Calculated properties

Task: estimate the r2SCAN+U result for Mn$_2$Fe(PO$_4$)$_3$ (C2/c, No. 15).
Answer: u$_{rms}$(P) along a at 298 K 0.075 Å, RMS atomic displacement (P, b axis, 298 K) 0.064 Å, root-mean-square displacement of phosphorus along the c axis at 298 K 0.077 Å, u$_{rms}$(O) along a at 298 K 0.107 Å, RMS atomic displacement (O, b axis, 298 K) 0.104 Å and root-mean-square displacement of oxygen along the c axis at 298 K 0.108 Å

Q: What does HSE06 + spin-orbit coupling give for p-type conduction in W$_{2}$CuYBa$_{4}$O$_{12}$ (P4/mmm, #123)?
A: The Seebeck coefficient α for a doping density of 1e+18/cm³ at 600 K is 746 μV/K, the Seebeck coefficient α for a doping density of 1e+19/cm³ at 600 K is 547 μV/K, the Seebeck coefficient α for a doping density of 1e+20/cm³ at 600 K is 349 μV/K and the Seebeck coefficient α for a doping density of 1e+21/cm³ at 600 K is 156 μV/K.

Task: estimate the r2SCAN meta-GGA result for CuInHfSe$_2$S (Cmcm, No. 63).
Answer: electron Fröhlich parameter α$_e$ 1.27, e⁻ polaron binding energy 24 meV, effective mass of the electron polaron 0.57 m_0, Frohlich coupling strength for holes 1.05, E$_{bind}$ of the hole polaron 20 meV and polaron effective mass m$_p$* (holes) 0.38 m_0

Q: What does r2SCAN + spin-orbit coupling give for hole-type charge carriers in Cd$_2$B$_2$O$_5$ (P$\bar{1}$, No. 2) (remark: The holes are so heavy that they may hop rather than move in bands, which the calculation assumes)?
A: The Seebeck coefficient α for a doping density of 1e+18/cm³ at 900 K is 860 μV/K, the Seebeck coefficient α for a doping density of 1e+19/cm³ at 900 K is 662 μV/K, the Seebeck coefficient α for a doping density of 1e+20/cm³ at 900 K is 463 μV/K and the Seebeck coefficient α for a doping density of 1e+21/cm³ at 900 K is 267 μV/K.